Simulation summary

Compound & Case & Method & Remark & Energy of the transition state less that on the clean surface, both relative to the gas [eV] \\
\hline
chd* → cyclo[CH$_{2}$CHCHCHCHCH]* + H* on the (110) facet of Mo precovered with 2.9 (CH$_{3}$)$_{3}$CN per square nanometre & 1.75 nm² cell, chd: 1,3-cyclohexadiene & optB88-vdW//rev-vdW-DF2 & the same calculation in rev-vdW-DF2 missed its lab check on clean surfaces' barriers; the clean surface's cell may differ in width & 1.33 \\
the reaction Ru(EtCp)2* → Ru(cyclo[C(CH2CH3)CCHCHCH])(EtCp)* + H* on Ru(10-15) precovered with 5.9 O per nm² & 1.69 nm² cell & rev-vdW-DF2 & this method missed its lab check on clean surfaces' barriers; the layer rearranges into a higher form than its reference, and a lower one may exist; the search may have missed a lower arrangement of the layer; it binds differently on the clean surface & 1.18 \\
reaction H2O2* → 2 OH* on Rh(111) precovered with 2.5 Me-amd per nm² & 1.57 nm² cell, Me-amd: N,N'-dimethylacetamidinate & rev-vdW-DF2 & this method missed its lab check on clean surfaces' barriers; the clean surface's value is doubtful; the clean surface's cell may differ in width & -0.20 \\
reaction SiH4* → SiH3* + H* on Si-terminated PtSi(011) (axes b < a < c) precovered with 3.8 CH2CHCH2 per nm² & 1.58 nm² surface supercell & r2SCAN+rVV10//rev-vdW-DF2 & the same calculation in rev-vdW-DF2 missed its lab check on clean surfaces' barriers; the barrier may be too low, as DFT didn't follow the whole path; it binds differently on the clean surface & 0.22 \\
reaction CoCp(CO)2* → Co(cyclo[CCHCHCHCH])(CO)2* + H* on Si-terminated CoSi2(111) precovered with 3.4 (Cp) per nm² & 1.49 nm² surface supercell & rev-vdW-DF2 & this method missed its lab check on clean surfaces' barriers; the barrier may be far too high, as the path may not begin at the reactant's lowest pose; the surface itself rearranges; the layer rearranges into a higher form than its reference, and a lower one may exist; the search may have missed a lower arrangement of the layer; it binds differently on the clean surface & 1.76 \\
SiCl$_{4}$* → SiCl$_{3}$* + Cl* on Co/Si-terminated CoSi(100) with 3.4 preadsorbed CH$_{2}$CHCH$_{2}$ per nm² & 1.17 nm² surface supercell & RPBE//rev-vdW-DF2 & the layer rearranges into a higher form than its reference, and a lower one may exist; it binds differently on the clean surface & 1.24 \\
H$_{2}$_ad → 2 H_ad on Ir(111) with a preadsorbed N layer of 5.8 atoms nm⁻² & 1.03 nm² surface supercell & optB88-vdW//rev-vdW-DF2 & the same calculation in rev-vdW-DF2 missed its lab check on clean surfaces' barriers; the saddle is mainly another motion than the bond's breaking; the clean surface's value is doubtful & -0.05 \\
reaction Si$_{3}$H$_{8}$* → SiH$_{3}$SiH$_{2}$SiH$_{2}$* + H* on Si-terminated NiSi$_{2}$(111) precovered with 7.8 CO per nm² & 1.15 nm² surface supercell & rev-vdW-DF2 & this method missed its lab check on clean surfaces' barriers; the layer has a lower arrangement that the search missed; the surface itself rearranges; counts from the reactant's rearranged layer; the top may be too high, as its layer is in a higher form than the reactant's; the layer is metastable; it binds differently on the clean surface & -0.07 \\
reaction Ti(N(CH3)2)2Cl2* → Ti(N(CH3)2)2Cl* + Cl* on Si-terminated C54-TiSi2(111) precovered with 8.8 Si per nm² & 1.36 nm² surface supercell & optB88-vdW//rev-vdW-DF2 & the same calculation in rev-vdW-DF2 missed its lab check on clean surfaces' barriers; DFT didn't follow the whole path; it binds differently on the clean surface & 0.48 \\
step TaI* → Ta* + I* on the Al-terminated Al$_{3}$Ta(110) surface with an Al precoverage of 17.2 nm⁻² & 1.4 nm² surface supercell & rev-vdW-DF2 & this method missed its lab check on clean surfaces' barriers; the barrier may be far too high, as the path may not begin at the reactant's lowest pose; the surface itself rearranges; only an estimate, as no saddle converged; the top lies below the separated reactants or products & -0.23 \\
the reaction TiCpCl3* → TiCpCl2* + Cl* on Al-terminated γ-TiAl(110) precovered with 3.7 CH3CH(CH2)CH3 per nm² & 1.37 nm² cell & r2SCAN+rVV10//rev-vdW-DF2 & the same calculation in rev-vdW-DF2 missed its lab check on clean surfaces' barriers; the barrier may be too high, as the path starts above the reactants' lowest state; the surface itself rearranges; the energy of spin polarization is rev-vdW-DF2's; the layer rearranges into a higher form than its reference, and a lower one may exist; may include a further rebuilding of the surface; the slab's lower magnetic state isn't used; it binds differently on the clean surface; the clean surface's value is doubtful & 0.89 \\
reaction Ni(iPr-amd)2* → Ni(iPr-amd)* + iPr-amd* on Ni/Si-terminated NiSi(111) precovered with 2.6 H per nm² & 1.54 nm² cell, iPr-amd: N,N'-diisopropylacetamidinate & optB88-vdW//rev-vdW-DF2 & the same calculation in rev-vdW-DF2 missed its lab check on clean surfaces' barriers; the layer rearranges into a higher form than its reference, and a lower one may exist; the clean surface was searched harder than the layer; it binds differently on the clean surface; the clean surface's value is doubtful & -0.65 \\